crystal, symmetry, method, remark, formation energy [eV/atom]
AlNd2Ni2, "Immm, orthorhombic", BEEF-vdW, doubtful: it includes the strain energy of another functional's geometry, -0.4
Mg2Sc2Zr, "I4/mmm, tetragonal", PBEsol, -, -0.1
ordered Zn0.5Cd0.5S, "Pm, monoclinic", SevenNet-l3i5 (machine-learned potential), -, -0.7
GeTaW, "P-62m, hexagonal", PET-OMat-S (machine-learned potential), -, -0.1
Cu2CdSiTe3S, Pc, SevenNet-l3i5+D3(BJ) (machine-learned potential), -, -0.2
SnTe2, "R-3m, rhombohedral", HSE06+D3(BJ), doubtful: it includes the strain energy of another functional's geometry, -0.1
Ca3Sn5, "Cmcm, orthorhombic", r²SCAN, -, -0.6
Cu4ZnHgGe2Se6Te2, Amm2, PET-OMat-S (machine-learned potential), -, -0.2